Simulation summary

We ran rev-vdW-DF2 on SiH2(NMe2)2 adsorbed on Ru(0001), with a full layer of H in fcc hollows (molecular adsorption, coverage 0.99 nm⁻²) (remark: not checked against measurements) and found that its adsorption energy, negative when adsorption is favourable is -0.55 eV.
When wz-Al<sub>0.67</sub>Sc<sub>0.33</sub>N with a cation-site La concentration of 12.5% (stress-free, Al<sub>26</sub>Sc<sub>16</sub>La<sub>6</sub>N<sub>48</sub> SQS supercell, one configuration) is calculated with r²SCAN+rVV10, the average Born effective charge of Al perpendicular to the c axis is 2.68 e, the mean Z*<sub>33</sub> of Al (3 ∥ c) is 2.72 e, the average Born effective charge of Sc perpendicular to the c axis is 3.08 e, the mean Z*<sub>33</sub> of Sc (3 ∥ c) is 3.37 e, the average Born effective charge of La perpendicular to the c axis is 3.79 e and the mean Z*<sub>33</sub> of La (3 ∥ c) is 3.88 e.
We ran PBE0-D3(BJ)//ωB97X-D3(BJ) on gaseous ReF3 (name: rhenium trifluoride) (remark: the singlet is spin-contaminated, so the true gap is probably about twice this) and found that its electronic energy of the singlet state with respect to the triplet state is 0.38 eV.
We ran PBE0-D3(BJ) on r²SCAN+rVV10 geometries on the reaction Si-H + H2O → Si-OH + H2 of one molecule with one Si-H bond in amorphous SiCN:H with a hydrogen content of 39 at.% (simulation cell Si<sub>36</sub>N<sub>22</sub>C<sub>28</sub>H<sub>54</sub>) (scissile bond 1.49 Å, one site picked for a low-lying TS, Si reaction center bound to 1 H, 2 N and 1 C, departing H bound to 1 Si) (remark: the glass is a bond-switching model) and found that its computed gamma-point energy gap of the simulation cell before exposure to the molecule is 5.49 eV, its computed supercell band gap at Γ with the unreacted molecule nearby is 5.42 eV, its computed E<sub>g</sub> (Γ point, TS) is 4.61 eV and its computed HOMO–LUMO gap of the product cell at Γ is 5.57 eV.
We ran ωB97M-V//ωB97X-D3(BJ) on gaseous Mo(OH)2Cl2 and found that its lowest-energy spin multiplicity is 3.
We ran r²SCAN with half a core hole on an O atom (neighbours Ga at 1.90 Å (which has 4 O), Ga at 1.91 Å (4 O), Ga at 1.96 Å (5 O); 2.48 Å from the defect) at an O vacancy (charge +2; the missing O was bonded to 3 Ga; nearest metals Ga at 2.3 Å, Ga at 2.4 Å, Ga at 2.7 Å, Ga at 3.0 Å and Ga at 3.3 Å) in amorphous Ga<sub>2</sub>O<sub>3</sub> (a-Ga<sub>2</sub>O<sub>3</sub>) (remark: such values missed their lab check; a learned potential made the glass) and found that its shift in the O K-edge absorption threshold with respect to the same atom without the defect is -0.14 eV and its O K-edge XAS centroid shift vs. the same atom in the defect-free structure is -0.39 eV.
We ran LAK on r²SCAN geometries on a Ga atom (bonded to 4 O; 2.98 Å from the defect) at interstitial H (charge +1; as a hydroxyl; nearest metals Zn at 2.4 Å, Zn at 2.6 Å, In at 2.7 Å, Ga at 3.0 Å and In at 3.0 Å) in amorphous phase of InGaZnO<sub>4</sub> (270 K/ps quench) (remark: such values missed their lab check; a learned potential made the glass; includes a lasting rearrangement of the glass) and found that its ⁷¹Ga quadrupole coupling C_Q (eQV_zz/h) is -22.3 MHz.
When the etch step (*O)3HfF + HCl(g) → (*O)2HfClF···*OH (HCl adding across the Hf-O back bond; Hf in place of the reacting Si atom) on SiO<sub>2</sub>(101) surface in the α-cristobalite phase with a silanol number of 4.9 OH/nm² (single silanols) (A<sub>cell</sub> = 1.63 nm²) is calculated with HSE06-D3(BJ)//r²SCAN+rVV10 with a ωB97M-V cluster correction (remark: r2SCAN+rVV10 missed its lab check on barriers), the TS energy relative to isolated reactants is -0.13 eV and the back-reaction barrier is 0.56 eV.